Calculated properties

Task: estimate the ωB97X-D3(BJ) result for gaseous Re(NMe2)⁺ (sextet, cation of: (dimethylamido)rhenium) (remark: a ground state's spin is unsure).
Answer: R_Re–N 1.877 Å